DFT results

At the PBEsol ΔSCF on r²SCAN+rVV10 geometries level, an O atom (bonded to C; one of 5 alike) of intact adsorbed Mo(CO)6 on amorphous HfO2 surface at a coverage of 6.7 F atoms per nm² (0.84 nm⁻² coverage) (remark: its lab check passed, but had no case like this; one small patch, and a learned potential made the glass; the surface is metastable, as it has a lower form) shows a core-level O 1s binding energy (from the vacuum level of the adsorbate-free surface, calibrated to one measured line) of 539.76 eV and a core-level O 1s binding-energy shift (relative to the substrate's own line) of 3.98 eV.